With r2SCAN, we obtain for cleavage on the (10-10) plane of SiC in P63mc (6H polytype, a cut that shares one atomic plane's atoms between the two sides, with Si and C outermost on both sides) (remark: this cut was chosen for its relaxed work, and a flat one may break fewer bonds) a decohesion stress at 0.15 Å opening without atomic relaxation of 33.9 GPa, a decohesion stress at 0.3 Å opening without atomic relaxation of 50.3 GPa, a decohesion stress at 0.45 Å opening without atomic relaxation of 56.4 GPa, a decohesion stress at 0.54 Å opening without atomic relaxation of 57.2 GPa, a decohesion stress at 0.6 Å opening without atomic relaxation of 57.0 GPa and a decohesion stress at 0.8 Å opening without atomic relaxation of 53.4 GPa.
With r2SCAN, we obtain for cleavage through a sheet of interstitial B in the (100) plane of TiN in Fm-3m (2.79 B per nm² or 1 per 4 primitive cells of the plane, neutral cell, cut between atomic planes 2.12 Å apart, with Ti and N outermost on both sides) a decohesion stress at 2.2 Å opening without atomic relaxation of 1.56 GPa.